According to TASK, cubic NaBa2O6At [Fm-3m] has an electron effective mass of 0.66 m_e.